Relaxed structures from a DFT study of S on C's site next to Sc on Si's site in SiC (P63mc)

They can include metastable forms and reference structures, such as a clean host or a free molecule. Learned potentials proposed many of the starting structures, and made any amorphous part.

A periodic cell (C79SScSi79, charge +1), relaxed in HSE06:
160
Lattice="-6.1455 10.6444 0 7.6819 -2.6611 -10.0561 -12.2911 -5.3222 0" pbc="T T T"
S -10.755 2.662 -8.26
C -6.166 -5.292 -8.179
C -3.047 -5.287 -8.178
C -7.684 -2.661 -8.174
C -4.612 -2.66 -8.177
C 1.514 -2.656 -8.169
C 4.566 -2.659 -8.183
C -1.532 -2.639 -8.168
C -9.202 -0.029 -8.178
C -6.142 0.001 -8.175
C -3.071 -0.005 -8.167
C 0.002 0.006 -8.169
C 3.069 -0.001 -8.169
C -1.538 2.64 -8.169
C -7.637 2.667 -8.176
C -4.588 2.661 -8.173
C 1.536 2.663 -8.169
C -6.146 5.324 -8.174
C -3.078 5.319 -8.178
C -0.02 5.285 -8.182
Si -4.607 -5.963 -7.476
Si -6.16 -3.52 -7.54
Si -3.06 -3.509 -7.545
Si -0.01 -3.546 -7.541
Si -7.664 -0.91 -7.54
Si -4.609 -0.888 -7.547
Si -1.528 -0.873 -7.53
Si 1.526 -0.882 -7.535
Si 4.599 -0.883 -7.539
Si -9.003 1.657 -7.474
Si -6.102 1.772 -7.54
Si -3.069 1.764 -7.538
Si 0.003 1.768 -7.533
Si 3.071 1.774 -7.544
Si -7.669 4.444 -7.532
Si -4.611 4.433 -7.544
Si -1.561 4.401 -7.548
Si 1.535 4.427 -7.538
Si -0.217 6.971 -7.479
Si -3.116 7.092 -7.548
C -7.676 -6.213 -5.656
C -9.217 -3.546 -5.656
C -6.15 -3.545 -5.65
C -3.08 -3.545 -5.659
C -10.756 -0.877 -5.656
C -7.682 -0.888 -5.651
C -4.618 -0.891 -5.661
C -6.14 1.774 -5.65
C -3.075 1.772 -5.652
C -4.611 4.435 -5.653
C -1.541 4.436 -5.663
C -6.151 7.095 -5.654
C -3.075 7.094 -5.663
C -1.532 -0.88 -5.629
C 1.53 -0.882 -5.634
C -12.31 1.764 -5.642
C -9.199 1.768 -5.639
C 0.001 1.77 -5.632
C -7.682 4.437 -5.646
C -10.754 4.456 -5.641
Si -6.157 -5.311 -5.014
Si -10.751 -2.651 -5.041
Si -7.685 -2.661 -5.023
Si -4.613 -2.658 -5.028
Si -1.544 -2.665 -5.04
Si -9.215 -0.013 -5.014
Si -6.146 -0.001 -5.027
Si -3.087 -0.004 -5.041
Si 0 0.003 -4.979
Si 3.081 0 -5.042
Si -10.755 2.661 -5.044
Si -7.661 2.67 -5.011
Si -4.604 2.662 -5.023
Si -1.541 2.667 -5.041
Si -9.204 5.334 -5.014
Si -6.141 5.325 -5.025
Si -3.076 5.321 -5.033
Si -0.006 5.305 -5.017
Si -4.608 7.978 -5.042
Si -1.554 7.988 -5.017
C -9.182 -5.33 -3.171
C -10.744 -2.626 -3.171
C -3.11 -0.011 -3.17
C -10.756 2.658 -3.164
C -1.544 2.691 -3.171
C -3.07 5.324 -3.152
C -7.708 7.958 -3.169
C -4.586 7.963 -3.172
C -7.682 -2.66 -3.139
C -4.614 -2.665 -3.145
C -12.293 0 -3.143
C -9.218 0.01 -3.142
C -6.158 -0.001 -3.146
C -13.826 2.66 -3.142
C -7.679 2.665 -3.138
C -4.611 2.662 -3.139
C -12.281 5.32 -3.142
C -9.22 5.314 -3.143
C -6.144 5.322 -3.14
C 0.001 0.001 -3.026
Si -10.639 -4.369 -2.544
Si -7.66 -4.434 -2.507
Si -12.291 -1.774 -2.52
Si -9.207 -1.755 -2.506
Si -6.147 -1.772 -2.512
Si -3.079 -1.778 -2.523
Si -13.83 0.885 -2.514
Si -10.757 0.887 -2.516
Si -7.684 0.893 -2.51
Si -4.633 0.886 -2.51
Si -1.649 0.947 -2.545
Si -15.361 3.548 -2.521
Si -12.288 3.547 -2.516
Si -9.221 3.542 -2.515
Si -6.143 3.551 -2.506
Si -3.08 3.561 -2.511
Si -10.747 6.207 -2.511
Si -7.688 6.19 -2.508
Si -4.6 6.197 -2.512
Si -6.147 8.743 -2.545
C -10.495 -4.286 -0.702
Sc 0.004 0.001 -0.664
C -1.785 1.023 -0.703
C -6.15 8.585 -0.702
C -12.29 -1.779 -0.63
C -6.143 -1.77 -0.622
C -9.187 -1.717 -0.618
C -13.826 0.889 -0.625
C -10.762 0.887 -0.627
C -7.692 0.906 -0.624
C -4.671 0.885 -0.622
C -12.284 3.546 -0.626
C -9.23 3.528 -0.626
C -6.149 3.55 -0.619
C -15.363 3.552 -0.63
C -3.093 3.583 -0.622
C -13.762 6.208 -0.621
C -10.734 6.206 -0.624
C -7.709 6.156 -0.621
C -4.586 6.176 -0.623
C -9.218 8.869 -0.632
Si -7.674 -2.657 -0.007
Si -10.71 -2.618 -0.023
Si -12.294 0 -0.01
Si -9.213 0.032 -0.001
Si -6.178 0.004 -0.002
Si -3.132 0.011 -0.027
Si -13.824 2.663 -0.009
Si -10.759 2.651 0
Si -7.683 2.667 -0.001
Si -4.617 2.662 -0.006
Si -1.572 2.693 -0.024
Si -15.302 5.339 -0.022
Si -12.257 5.32 -0.004
Si -9.225 5.291 -0.002
Si -6.144 5.318 -0.005
Si -3.071 5.323 -0.004
Si -7.7 7.926 -0.026
Si -4.597 7.938 -0.023
Si -10.755 7.981 -0.01

A periodic cell (C79SScSi79, charge +1), relaxed in DD-r2SCAN (15.1% exact exchange):
160
Lattice="-6.1389 10.6328 0 7.6736 -2.6582 -10.0475 -12.2777 -5.3164 0" pbc="T T T"
Si -1.53 -2.627 -10.046
Si -3.073 -0.009 -10.045
C -6.159 -5.287 -8.169
C -3.045 -5.281 -8.168
C -7.676 -2.658 -8.165
C -4.607 -2.656 -8.168
C 1.513 -2.653 -8.16
C 4.561 -2.657 -8.173
C -1.53 -2.636 -8.159
C -9.192 -0.029 -8.169
C -6.135 0.001 -8.166
C -3.068 -0.005 -8.158
C 0.001 0.006 -8.16
C 3.066 -0.001 -8.16
C -1.536 2.637 -8.16
S -10.743 2.659 -8.247
C -7.629 2.663 -8.167
C -4.583 2.658 -8.164
C 1.534 2.66 -8.16
C -6.139 5.318 -8.165
C -3.075 5.313 -8.169
C -0.02 5.279 -8.173
Si -4.602 -5.957 -7.468
Si -6.153 -3.516 -7.531
Si -3.056 -3.506 -7.536
Si -0.01 -3.542 -7.533
Si -7.655 -0.91 -7.531
Si -4.603 -0.887 -7.538
Si -1.527 -0.873 -7.521
Si 1.525 -0.881 -7.526
Si 4.594 -0.882 -7.53
Si -8.994 1.655 -7.466
Si -6.096 1.77 -7.532
Si -3.066 1.762 -7.529
Si 0.003 1.766 -7.525
Si 3.068 1.772 -7.535
Si -7.661 4.439 -7.524
Si -4.606 4.428 -7.535
Si -1.559 4.396 -7.539
Si 1.534 4.422 -7.529
Si -0.217 6.964 -7.47
Si -3.112 7.084 -7.539
C -3.076 -3.541 -5.652
C -4.612 -0.89 -5.654
C -1.539 4.431 -5.656
C -3.072 7.086 -5.656
C -7.668 -6.206 -5.649
C -9.207 -3.542 -5.648
C -6.143 -3.541 -5.643
C -10.744 -0.876 -5.649
C -7.674 -0.888 -5.644
C -1.53 -0.879 -5.623
C 1.529 -0.882 -5.627
C -12.297 1.762 -5.636
C -9.188 1.766 -5.632
C -6.133 1.772 -5.643
C -3.071 1.77 -5.645
C 0.001 1.769 -5.626
C -7.673 4.432 -5.639
C -4.606 4.43 -5.646
C -10.742 4.451 -5.635
C -6.144 7.088 -5.647
Si -6.15 -5.305 -5.007
Si -7.676 -2.658 -5.016
Si -4.608 -2.655 -5.021
Si -1.542 -2.662 -5.032
Si -10.739 -2.649 -5.034
Si -9.205 -0.013 -5.007
Si -6.139 -0.001 -5.02
Si -3.083 -0.003 -5.033
Si 0 0.002 -4.974
Si 3.077 0 -5.035
Si -10.743 2.658 -5.037
Si -7.652 2.667 -5.004
Si -4.599 2.659 -5.017
Si -1.539 2.664 -5.034
Si -9.194 5.328 -5.008
Si -6.134 5.32 -5.018
Si -3.073 5.315 -5.026
Si -0.006 5.299 -5.011
Si -4.603 7.969 -5.035
Si -1.553 7.979 -5.01
C -9.173 -5.324 -3.166
C -10.732 -2.623 -3.166
C -3.106 -0.01 -3.165
C -10.745 2.655 -3.159
C -1.543 2.687 -3.166
C -7.699 7.949 -3.164
C -4.582 7.954 -3.167
C -7.674 -2.657 -3.134
C -4.609 -2.662 -3.14
C -12.28 0 -3.138
C -9.208 0.01 -3.138
C -6.151 -0.001 -3.142
C -13.811 2.657 -3.138
C -7.67 2.662 -3.134
C -4.606 2.659 -3.134
C -12.268 5.315 -3.138
C -9.21 5.308 -3.138
C -6.137 5.316 -3.136
C -3.067 5.318 -3.148
C 0.001 0.001 -3.021
Si -10.627 -4.364 -2.538
Si -7.651 -4.429 -2.503
Si -12.277 -1.772 -2.516
Si -9.197 -1.753 -2.502
Si -6.14 -1.771 -2.507
Si -3.076 -1.776 -2.518
Si -13.815 0.884 -2.51
Si -10.745 0.886 -2.512
Si -7.675 0.892 -2.506
Si -4.628 0.885 -2.506
Si -1.647 0.946 -2.539
Si -15.345 3.544 -2.517
Si -12.274 3.543 -2.512
Si -9.211 3.538 -2.511
Si -6.136 3.547 -2.502
Si -3.076 3.557 -2.507
Si -10.736 6.201 -2.507
Si -7.68 6.183 -2.504
Si -4.594 6.19 -2.507
Si -6.14 8.733 -2.539
C -10.484 -4.281 -0.7
Sc 0.004 0.001 -0.655
C -1.784 1.023 -0.7
C -6.143 8.575 -0.7
C -12.276 -1.777 -0.627
C -6.136 -1.768 -0.62
C -9.177 -1.715 -0.616
C -13.811 0.888 -0.623
C -10.75 0.886 -0.624
C -7.684 0.904 -0.621
C -4.665 0.884 -0.619
C -15.347 3.549 -0.627
C -12.271 3.542 -0.623
C -9.22 3.525 -0.624
C -6.143 3.546 -0.616
C -3.089 3.579 -0.62
C -7.7 6.149 -0.618
C -13.748 6.202 -0.618
C -10.723 6.199 -0.621
C -4.581 6.169 -0.62
C -9.208 8.86 -0.629
Si -7.665 -2.653 -0.004
Si -10.698 -2.616 -0.021
Si -12.28 0 -0.008
Si -6.17 0.004 0
Si -3.128 0.012 -0.025
Si -13.809 2.66 -0.007
Si -7.675 2.664 0.001
Si -4.612 2.659 -0.004
Si -1.57 2.689 -0.022
Si -15.286 5.334 -0.021
Si -12.245 5.314 -0.002
Si -9.214 5.286 0
Si -6.138 5.312 -0.003
Si -3.068 5.317 -0.002
Si -7.691 7.918 -0.024
Si -4.593 7.93 -0.021
Si -10.743 7.972 -0.008

A periodic cell (C79SScSi79, charge +1), relaxed in r2SCAN:
160
Lattice="-6.1557 10.662 0 7.6947 -2.6655 -10.0772 -12.3115 -5.331 0" pbc="T T T"
Si -1.534 -2.634 -10.076
Si -3.081 -0.009 -10.075
Si -0.001 0.006 -10.076
S -10.773 2.666 -8.277
C -6.176 -5.301 -8.194
C -3.053 -5.296 -8.193
C -7.697 -2.666 -8.189
C -4.62 -2.663 -8.192
C 1.517 -2.66 -8.184
C 4.574 -2.664 -8.197
C -1.534 -2.644 -8.183
C -9.217 -0.029 -8.193
C -6.152 0.001 -8.19
C -3.076 -0.005 -8.183
C 0.001 0.006 -8.184
C 3.075 -0.001 -8.185
C -1.54 2.645 -8.184
C -7.65 2.671 -8.191
C -4.596 2.665 -8.189
C 1.539 2.667 -8.184
C -6.156 5.332 -8.189
C -3.084 5.328 -8.193
C -0.02 5.294 -8.197
Si -0.01 -3.552 -7.555
Si -6.17 -3.526 -7.553
Si -3.065 -3.515 -7.558
Si -7.676 -0.912 -7.553
Si -4.616 -0.889 -7.56
Si 4.606 -0.885 -7.552
Si -6.113 1.775 -7.554
Si -3.075 1.767 -7.552
Si 3.077 1.777 -7.557
Si -4.619 4.44 -7.557
Si -1.564 4.408 -7.561
Si 1.538 4.434 -7.551
Si -3.121 7.104 -7.561
Si -4.614 -5.975 -7.49
Si -1.531 -0.875 -7.544
Si 1.529 -0.883 -7.549
Si -9.02 1.66 -7.489
Si 0.002 1.771 -7.547
Si -7.682 4.451 -7.546
Si -0.216 6.984 -7.493
C -7.689 -6.223 -5.666
C -9.232 -3.552 -5.665
C -6.16 -3.551 -5.66
C -3.084 -3.55 -5.668
C -10.773 -0.879 -5.666
C -7.695 -0.89 -5.661
C -4.625 -0.892 -5.67
C -12.331 1.767 -5.653
C -6.149 1.777 -5.66
C -3.08 1.775 -5.661
C -7.694 4.444 -5.656
C -4.619 4.442 -5.662
C -1.543 4.442 -5.672
C -10.772 4.463 -5.652
C -6.161 7.107 -5.663
C -3.081 7.106 -5.672
C -1.535 -0.882 -5.64
C 1.533 -0.884 -5.644
C -9.214 1.771 -5.65
C 0.001 1.773 -5.642
Si -10.773 2.666 -5.052
Si -6.167 -5.32 -5.022
Si -10.769 -2.656 -5.048
Si -7.697 -2.665 -5.031
Si -4.621 -2.663 -5.036
Si -1.546 -2.669 -5.047
Si -9.23 -0.013 -5.022
Si -6.156 -0.001 -5.035
Si -3.091 -0.003 -5.048
Si 0 0.002 -4.989
Si 3.086 0 -5.049
Si -7.674 2.674 -5.019
Si -4.612 2.667 -5.031
Si -1.543 2.671 -5.048
Si -9.219 5.343 -5.023
Si -6.151 5.334 -5.032
Si -3.081 5.33 -5.04
Si -0.006 5.314 -5.025
Si -4.615 7.991 -5.049
Si -1.557 8.001 -5.025
C -9.198 -5.339 -3.175
C -10.761 -2.631 -3.175
C -6.168 -0.001 -3.151
C -3.115 -0.01 -3.174
C -10.774 2.662 -3.169
C -1.547 2.694 -3.175
C -3.075 5.332 -3.157
C -7.72 7.971 -3.173
C -4.595 7.976 -3.176
C -7.695 -2.665 -3.144
C -4.621 -2.669 -3.15
C -12.314 0 -3.148
C -9.233 0.01 -3.147
C -13.849 2.664 -3.147
C -7.692 2.669 -3.143
C -4.618 2.666 -3.144
C -12.301 5.329 -3.147
C -9.235 5.322 -3.148
C -6.154 5.33 -3.145
C 0.001 0.001 -3.031
Si -10.657 -4.376 -2.545
Si -7.672 -4.442 -2.511
Si -12.311 -1.777 -2.524
Si -9.222 -1.758 -2.509
Si -6.156 -1.775 -2.515
Si -3.084 -1.781 -2.526
Si -13.853 0.887 -2.517
Si -10.775 0.888 -2.52
Si -7.696 0.894 -2.513
Si -4.641 0.888 -2.513
Si -1.651 0.949 -2.546
Si -9.236 3.547 -2.518
Si -15.387 3.554 -2.524
Si -12.308 3.552 -2.519
Si -6.153 3.556 -2.509
Si -3.085 3.567 -2.514
Si -10.765 6.218 -2.515
Si -7.701 6.2 -2.511
Si -4.607 6.207 -2.515
Si -6.157 8.757 -2.546
C -10.512 -4.293 -0.701
Sc 0.003 0.001 -0.661
C -1.789 1.026 -0.702
C -6.16 8.598 -0.701
C -12.31 -1.782 -0.629
C -6.153 -1.773 -0.622
C -9.203 -1.72 -0.618
C -13.849 0.89 -0.624
C -10.779 0.889 -0.626
C -7.705 0.907 -0.623
C -4.677 0.886 -0.621
C -9.245 3.535 -0.626
C -15.389 3.558 -0.629
C -12.304 3.552 -0.625
C -6.159 3.555 -0.618
C -3.097 3.589 -0.621
C -13.786 6.218 -0.62
C -10.752 6.216 -0.623
C -7.721 6.167 -0.62
C -4.594 6.187 -0.622
C -9.233 8.884 -0.631
Si -7.686 -2.661 -0.004
Si -10.728 -2.623 -0.021
Si -12.314 0 -0.008
Si -6.187 0.004 0.001
Si -3.136 0.011 -0.024
Si -13.846 2.667 -0.007
Si -4.625 2.666 -0.003
Si -1.574 2.697 -0.021
Si -15.329 5.348 -0.02
Si -12.278 5.329 -0.002
Si -9.24 5.301 0
Si -6.155 5.327 -0.002
Si -3.076 5.332 -0.002
Si -7.712 7.94 -0.024
Si -10.773 7.994 -0.007
Si -4.605 7.952 -0.021
